Simulation summary

[RPBE] SnGe (F-43m), +0.8% biaxial strain in the (001) plane: density of states within about 0.2 eV of the Fermi level = 0.028 states/eV per atom